First-principles data

Compound, Space group, Case, Functional, Remark, "log10 P (permeability in atoms/m/s, T = 100 °C)", "log10 P (permeability in atoms/m/s, T = 400 °C)", "log10 P (permeability in atoms/m/s, T = 800 °C)"
WC (tungsten carbide), "P-6m2, no. 187", "Cl_i diffusion, at rest Cl takes a site of C and pushes that atom out, in the fastest direction, nearly isotropic, under 1 bar each of HCl and H2, as if the solution stayed dilute and no compound formed", r2SCAN+rVV10 + harmonic transition-state theory on rescaled r2SCAN geometries and vibrations, "not checked against measurements; the small cell strains the interstitial, raising its energy; the small cell strains the saddle, raising its energy; a lower path may have been missed", -175.9, -89.8, -49.8
TiN (titanium nitride), "Fm-3m, no. 225", "C_i diffusion, at rest C takes a site of N and pushes that atom out, under 1 bar each of CH4 and H2, as if the solution stayed dilute and no compound formed", PBEsol + harmonic transition-state theory on rescaled r2SCAN geometries and vibrations, not checked against measurements; a lower path may have been missed, -82.5, -33.3, -10.3
MoP, P-6m2, "F migration by the interstitial mechanism, in the fastest direction, along [001], under 1 bar each of HF and H2, as if the solution stayed dilute and no compound formed", r2SCAN+rVV10 + harmonic transition-state theory on rescaled r2SCAN geometries and vibrations, not checked against measurements, -62.2, -26.4, -9.7
CoAl, Pm-3m, "He migration by the interstitial mechanism, under 1 bar of He, as if the solution stayed dilute and no compound formed", r2SCAN + harmonic transition-state theory, "not checked against measurements; run without spin, though r2SCAN would give the crystal moments; the barrier differs much at the rougher settings that chose the path", -67.4, -29.8, -12.4
HfB2, P6/mmm, "Cl migration by the interstitial mechanism, in the fastest direction, along [001], under 1 bar each of HCl and H2, as if the solution stayed dilute and no compound formed", RPBE + harmonic transition-state theory on rescaled r2SCAN geometries and vibrations, not checked against measurements, -173.5, -88.5, -49.0
TiSi2 (titanium disilicide), "Cmcm, no. 63", "C_i diffusion, in the fastest direction, along [001], under 1 bar each of CH4 and H2, as if the solution stayed dilute and no compound formed", r2SCAN + harmonic transition-state theory, not checked against measurements, -40.7, -10.2, 4.2
Pd2Si (palladium silicide), "P-62m, no. 189", "Cl_i diffusion, on the way Cl takes a site of Pd and pushes that atom out, in the fastest direction, nearly isotropic, under 1 bar of Cl2, as if the solution stayed dilute and no compound formed", r2SCAN+rVV10 + harmonic transition-state theory on rescaled r2SCAN geometries and vibrations, "not checked against measurements; the whole cell distorts at a saddle, so it may depend much on the cell's size; the small cell strains the saddle, raising its energy; the barrier within one plane is at rougher settings; one hop wasn't confirmed by a DFT saddle, so a barrier may be higher; a lower path may have been missed", -41.5, -15.0, -2.5
Ti, P63/mmc, "S migration by the interstitial mechanism, in the fastest direction, within the (001) plane, under 1 bar of S2, as if the solution stayed dilute and no compound formed", r2SCAN + harmonic transition-state theory, "not checked against measurements; beyond the dilute limit, so only a formal value", 37.5, 28.7, 24.7
Al (aluminum), "Fm-3m, no. 225", "P_i diffusion, under 1 bar of P2, as if the solution stayed dilute and no compound formed", r2SCAN + harmonic transition-state theory, not checked against measurements; the barrier differs much at the rougher settings that chose the path, -8.8, 2.8, 8.3